Simulation summary

DSH gives a neutral O vacancy (site 3 of 3) in CaMg₃O₄ (Pmmm, No. 47) (simulation box of 32 atoms) (remark: doubtful) a calculated largest energy gap near the Fermi level of 4.315 eV.
PET-OMAD-S (machine-learned potential) predicts that a neutral La-on-In antisite defect in La₃Rh₂In₃ (P31m, No. 157) (24 atoms per supercell, pure elements as reference) has a formation energy of 0.14 eV.
PBEsol predicts that MgHgPb₂S₂Se₂ (P2/m, No. 10) has an isotropic shear modulus μ (Hill approximation) of 22.20 GPa, an aggregate Young's modulus Y (VRH) of 59.46 GPa, a Poisson's ratio (Voigt–Reuss–Hill average) of 0.339, a polycrystalline longitudinal elastic wave velocity v_l of 3.475 km s⁻¹, an isotropic aggregate V_S of 1.716 km s⁻¹ and a Θ_D (elastic) of 199.6 K.
LDA predicts that P replacing As in Ga₄N₃As (Pm, No. 6) (site fraction 1/4) (remark: doubtful: it includes the strain energy of another functional's geometry) has a substitutional energy of -0.70 eV.
r²SCAN predicts that Ge replacing Nb in A15 Nb₃Sn (Pm3̄n, No. 223) (site fraction 1/24) has a unit-cell edge length a of 5.303 angstrom, an average bond length at the dopant site (14 nearest neighbors) of 3.112 angstrom and a relative change in volume per atom of -0.106 %.
vdW-DF3-opt2 predicts that YScB₄ (P6/mmm, No. 191) has an average DOS within approximately ±0.4 eV of the Fermi level of 0.317 states/eV per atom.
HSE06 gives the (112̄0) LiVSe₂ surface (R3m, No. 160) (t_film = 10.1 Å) a γ_surf of 0.59 J m-2.
HSE06 gives Pb replacing Sb (4-fold site) in BaPd₂Sb₂ (P4/nmm, No. 129) (site fraction 1/12) an average DOS within approximately ±0.4 eV of the Fermi level of 0.429 states/eV per atom.
HSE06+SOC gives Pb substituting for Sb in Sr2Sb (I4/mmm) (1 in 10) a calculated largest energy gap near the Fermi level of 0.284 eV, a total spin moment m_s of the cell of 0.999 μ_B and a largest local magnetic moment (spin contribution) of 0.044 μ_B.
Experimentally, bulk Zr2Ga (C16, I4/mcm) has a band gap of 0 eV (a metal, no gap). r2SCAN+D3(BJ) predicts that the (10-10) surface of Zr2Ga (P63/mmc) (12.5 Å film) has a calculated E_g of 0.00 eV.
PBEsol gives the (110) HfRuCoAl surface (F4̄3m, No. 216) (t_film = 6.5 Å) an average DOS within approximately ±0.2 eV of the Fermi level of 0.757 states/eV per atom.
r2SCAN+rVV10+SOC gives the (110) ZrAuZn₂ surface (F4̄3m, No. 216) (t_film = 11.4 Å) a WF of 4.40 eV.
PBEsol gives Pt₄Cd₃Al (Fmmm, No. 69) an average DOS within approximately ±0.4 eV of the Fermi level of 0.252 states/eV per atom.
PBEsol gives Ba₂LaRuS₆ (Fm3̄m, No. 225) (remark: not the ground state) a formation energy of -1.35 eV atom⁻¹.
HISS+SOC gives the (001) surface of Sn3AsTe2 (C2/m) (19.7 Å film) (remark: doubtful: it includes the strain energy of another functional's geometry) a γ_surf of 0.19 J m-2.
r²SCAN predicts that the (110) Ba₂Se₃ surface (I4₁md, No. 109) (t_film = 12.8 Å) has a calculated smallest direct gap of 1.404 eV.
r²SCAN gives Nb₃WMo₂ (Cmmm, No. 65) a V/N of 16.7 Å3/atom.
HSE06 predicts that Al₁₂Si (Im3̄, No. 204) has a calculated E_g of 0.00 eV.
r²SCAN predicts that a neutral Rh-on-Al antisite defect (site 2 of 8) in IrRh₂Al₈ (P1, No. 1) (simulation box of 33 atoms) has a mean outward displacement of first-shell atoms from the defect site of -0.005 angstrom and a largest displacement of a host atom of 1.115 angstrom.
HSE06 predicts that the (010) Ca₆Pt₅Ag surface (Cmmm, No. 65) (t_film = 22.0 Å) has a WF of 2.85 eV.
HSE12 gives a nanosheet of AsP₃ (Pm, No. 6) (4-layer slab) (remark: doubtful) a WF of 4.07 eV.
r²SCAN predicts that Ge replacing C (next to 6 Zr) in Hf₃Zr₃C₂N₄ (P3m1, No. 156) (site fraction 1/6) has an average DOS within approximately ±0.4 eV of the Fermi level of 0.271 states/eV per atom.
HSE06+D3(BJ) gives P substituting for Se (site 2 of 2) in TaW4S8Se2 (P1) (1 in 4) (remark: doubtful: the average over energy may be far from the value at the Fermi level itself, and can even change the other way) an average DOS within approximately ±0.4 eV of the Fermi level of 0.207 states/eV per atom.
vdW-DF3-opt1 gives Ir₃Si (I4/mcm, No. 140) an average DOS within approximately ±0.4 eV of the Fermi level of 0.615 states/eV per atom.